Computed values

compound  system  method  remark  result
amorphous In-Zn-O with In:Zn = 1:1  O atom (bonded to 3 In and 1 Zn; 2.61 Å from the defect) at an O vacancy (charge +2; the missing O was bonded to 2 In and 2 Zn; nearest metals Zn at 2.3 Å, In at 2.5 Å, In at 2.7 Å, Zn at 3.1 Å and Zn at 3.2 Å)  DFT (r2SCAN)  such values missed their lab check; a learned potential made the glass  ¹⁷O quadrupolar coupling constant C_Q 2.32 MHz; quadrupolar asymmetry parameter ηQ 0.21
amorphous InGaZnO4 (cooled at 270 K/ps)  O atom (bonded to 4 Zn; 2.85 Å from the defect) at an O vacancy (charge 0; the missing O was bonded to 2 In and 2 Zn; nearest metals Zn at 1.7 Å, In at 1.9 Å, In at 2.1 Å, Zn at 2.6 Å and Zn at 3.2 Å)  LAK on r²SCAN geometries  such values missed their lab check; a learned potential made the glass  ¹⁷O quadrupolar coupling constant C_Q 2.92 MHz
amorphous In-Zn-O with In:Zn = 1:3  O atom (neighbours Zn at 1.96 Å (which has 4 O), Zn at 2.08 Å (4 O), In at 2.12 Å (6 O), In at 2.37 Å (5 O); 2.51 Å from the defect) at interstitial H (charge -1; as H on metal; nearest metals Zn at 1.7 Å, In at 1.9 Å, Zn at 2.6 Å, Zn at 2.8 Å and Zn at 3.2 Å)  DFT (r2SCAN)  such values missed their lab check; a learned potential made the glass; usually not the lowest form at this charge  ¹⁷O quadrupolar coupling constant C_Q 2.66 MHz; quadrupolar asymmetry parameter ηQ 0.75
amorphous mixed oxide of indium, gallium and zinc in the atomic proportions 2:2:1  O atom (bonded to 2 In and 1 Ga at 1.95 to 2.27 Å), defect-free, melt-quenched sample 7  DFT (r2SCAN)  such values missed their lab check; a learned potential made the glass  ¹⁷O quadrupolar coupling constant C_Q 3.37 MHz; quadrupolar asymmetry parameter ηQ 0.45